First-principles data

BaZn$_{2}$Al$_{4}$ [Cmmm, No. 65]
functional: r2SCAN
ħω_p: 5.77 eV
root-mean-square Fermi velocity: 8.14 ×10⁵ m/s
resistivity–mean free path product (ρλ): 13.2 ×10⁻¹⁶ Ω m²
lowest plasma frequency ω$_{p}$: 3.89 eV
largest principal value of ω$_{p}$: 6.61 eV
best-axis ρλ: 10.5 ×10⁻¹⁶ Ω m²